Computed values

1. clean molybdenum (110) surface, reaction MoCl5 → MoCl4* + Cl* at a full inhibitor layer of 1,2,4-triazole (bound by triazole → C2H3N3*; 2.6 per nm²), less one molecule per cell,, lateral cell area 1.54 nm², under 10 Pa of gas: transition-state theory on optB88-vdW//r2SCAN+rVV10 (remark: not checked against measurements; an upper limit; with estimated vibrations) log10 of the reaction probability per surface collision at 400 °C 0.0
2. bare W(110), reaction AlCl3 → AlCl2* + Cl* at a full inhibitor layer of butanethiol (bound by BuSH → C4H9* + S* + ½ H2; 2.7 per nm²), less one molecule per cell,, 1.48 nm² cell, gas at 10 Pa: transition-state theory on optB88-vdW//r2SCAN+rVV10 (remark: not checked against measurements; an upper limit; with estimated vibrations) log10 of the reaction probability per surface collision at 250 °C 0.0
3. exchange reaction HfCl4(g) + Al(C2H5)3(g) → Hf(C2H5)Cl3(g) + Al(C2H5)2Cl(g): transition-state theory with Eckart tunneling on ωB97M-V//ωB97X-D3(BJ) (remark: not checked against measurements; a lower saddle may exist; overstated, as the saddle lies below the reactants) log10 of the per-collision reaction probability at 100 °C in the high-pressure limit -3.3, log10 of the per-collision reaction probability at 200 °C in the high-pressure limit -3.9, log10 of the per-collision reaction probability at 300 °C in the high-pressure limit -4.2, log10 of the per-collision reaction probability at 400 °C in the high-pressure limit -4.4
4. gas-phase abstraction Ru(chd)(CO)3 + CH3 → Ru(cyclo[CH2CHCHCHCHCH])(CO)3 + CH4, chd: 1,3-cyclohexadiene: transition-state theory with Eckart tunneling on ωB97M-V//ωB97X-D3(BJ) (remark: not checked against measurements) log10 of the per-collision reaction probability at 100 °C in the high-pressure limit -8.0, log10 of the per-collision reaction probability at 200 °C in the high-pressure limit -7.2, log10 of the per-collision reaction probability at 300 °C in the high-pressure limit -6.7, log10 of the per-collision reaction probability at 400 °C in the high-pressure limit -6.2
5. formation of ReF5 and HF from ReF6 and a free H atom via gas-phase abstraction: transition-state theory with Eckart tunneling on ωB97M-V//ωB97X-D3(BJ) (remark: not checked against measurements; strong spin-orbit coupling is left out) log10 of the per-collision reaction probability at 100 °C in the high-pressure limit -5.1, log10 of the per-collision reaction probability at 200 °C in the high-pressure limit -4.4, log10 of the per-collision reaction probability at 300 °C in the high-pressure limit -3.9, log10 of the per-collision reaction probability at 400 °C in the high-pressure limit -3.6
6. the gas-phase abstraction Pt(CH3)2(cod) + OH → Pt(cyclo[CH2CH2CHCHCH2CHCHCH])(CH3)2 + H2O, cod: 1,5-cyclooctadiene: transition-state theory with Eckart tunneling on ωB97M-V//ωB97X-D3(BJ) (remark: not checked against measurements; overstated, as the saddle lies below the reactants) log10 of the per-collision reaction probability at 100 °C in the high-pressure limit -2.0, log10 of the per-collision reaction probability at 200 °C in the high-pressure limit -2.4, log10 of the per-collision reaction probability at 300 °C in the high-pressure limit -2.7, log10 of the per-collision reaction probability at 400 °C in the high-pressure limit -2.8
7. reaction of In(CH3)3 with HCl to form In(CH3)2Cl and CH4 in the gas phase: transition-state theory with Eckart tunneling on ωB97M-V//ωB97X-D3(BJ) (remark: this method missed its lab check on rates) log10 of the per-collision reaction probability at 100 °C in the high-pressure limit -6.0, log10 of the per-collision reaction probability at 200 °C in the high-pressure limit -5.6, log10 of the per-collision reaction probability at 300 °C in the high-pressure limit -5.4, log10 of the per-collision reaction probability at 400 °C in the high-pressure limit -5.2
8. TiN(100) (clean surface), reaction [C6H13S]* + MoO2Cl2 → Cl* + [C6H13S]MoO2Cl at a full inhibitor layer of hexanethiol (bound by HexSH → C6H13S* + ½ H2; 5.6 per nm²), lateral cell area 1.78 nm², under 10 Pa of gas: transition-state theory on r2SCAN+rVV10 (remark: not checked against measurements; from a constrained structure, not a true saddle; the top may be a constrained point on the way into the layer; with estimated vibrations) log10 of the reaction probability per surface collision at 400 °C -17.3
9. reaction of NbF5 with N2H4 to form Nb(NH2NH)F4 and HF in the gas phase: transition-state theory with Eckart tunneling on ωB97M-V//ωB97X-D3(BJ) (remark: this method missed its lab check on rates; the pair may be trapped as a complex) log10 of the per-collision reaction probability at 100 °C in the high-pressure limit -8.0, log10 of the per-collision reaction probability at 200 °C in the high-pressure limit -7.5, log10 of the per-collision reaction probability at 300 °C in the high-pressure limit -7.1, log10 of the per-collision reaction probability at 400 °C in the high-pressure limit -6.8
10. a-Si3N4 with an areal density of 4.3 per nm² for NH2 and 4.3 per nm² for NH, reaction Mo(PhEt)2 → Mo(PhEt)* + PhEt (Mo(PhEt)2 = bis(ethylbenzene)molybdenum) at a full inhibitor layer of butanal (bound by butanal → C4H8O*; 0.9 per nm²), lateral cell area 1.16 nm², under 10 Pa of gas: transition-state theory on r2SCAN+rVV10 (remark: not checked against measurements; from a constrained structure, not a true saddle; its edge-sharing tetrahedra may be unusually reactive; one patch of a glass that a learned potential made; the slab has a lower form; with estimated vibrations) log10 of the reaction probability per surface collision at 250 °C -14.4
11. amorphous TiO2 with 4.1 OH per nm², reaction O-H* + Ti(NMe2)4 → O-Ti(NMe2)3* + HNMe2 (Ti(NMe2)4 = tetrakis(dimethylamido)titanium), 1.46 nm² cell, gas at 10 Pa: transition-state theory on optB88-vdW//r2SCAN+rVV10 (remark: r2SCAN+rVV10 missed its lab check on sticking probabilities; an upper limit; no saddle was found; one patch of a glass that a learned potential made) log10 of the reaction probability per surface collision at 250 °C 0.0
12. amorphous HfO2 with 6.7 OH per nm², reaction O-H* + MoCl5 → O-MoCl4* + HCl, 1.19 nm² cell, gas at 10 Pa: transition-state theory on HSE06-D3(BJ)//r2SCAN+rVV10 (remark: r2SCAN+rVV10 missed its lab check on sticking probabilities; one patch of a glass that a learned potential made; the saddle may be that of another motion; with estimated vibrations) log10 of the reaction probability per surface collision at 250 °C 0.0
13. the gas-phase protolysis GeH4 + HCl → GeH3Cl + H2: transition-state theory with Eckart tunneling on ωB97M-V//ωB97X-D3(BJ) (remark: this method missed its lab check on rates) log10 of the per-collision reaction probability at 100 °C in the high-pressure limit -26.2, log10 of the per-collision reaction probability at 200 °C in the high-pressure limit -21.2, log10 of the per-collision reaction probability at 300 °C in the high-pressure limit -17.9, log10 of the per-collision reaction probability at 400 °C in the high-pressure limit -15.5
14. exchange reaction SiH2Cl2(g) + SiH2I2(g) → SiHCl2I(g) + SiH3I(g): transition-state theory with Eckart tunneling on ωB97M-V//ωB97X-D3(BJ) (remark: not checked against measurements) log10 of the per-collision reaction probability at 100 °C in the high-pressure limit -29.8, log10 of the per-collision reaction probability at 200 °C in the high-pressure limit -24.6, log10 of the per-collision reaction probability at 300 °C in the high-pressure limit -21.2, log10 of the per-collision reaction probability at 400 °C in the high-pressure limit -18.8
15. reaction of TiF4 with CH3OH to form Ti(CH3O)F3 and HF in the gas phase: transition-state theory with Eckart tunneling on ωB97M-V//ωB97X-D3(BJ) (remark: this method missed its lab check on rates) log10 of the per-collision reaction probability at 100 °C in the high-pressure limit -7.0, log10 of the per-collision reaction probability at 200 °C in the high-pressure limit -6.4, log10 of the per-collision reaction probability at 300 °C in the high-pressure limit -6.1, log10 of the per-collision reaction probability at 400 °C in the high-pressure limit -5.8
16. hydroxylated monoclinic ZrO2(-111), with 4.5 bridging OH per nm², reaction [C4H9S]* + MoO2Cl2 → Cl* + [C4H9S]MoO2Cl at a full inhibitor layer of butanethiol (bound by BuSH + OH* → C4H9S* + H2O; 3.0 per nm²), less one molecule per cell,, 1.33 nm² cell, gas at 10 Pa: transition-state theory on r2SCAN+rVV10 (remark: not checked against measurements; no saddle was found; the products lie above the transition state; with estimated vibrations) log10 of the reaction probability per surface collision at 400 °C 0.0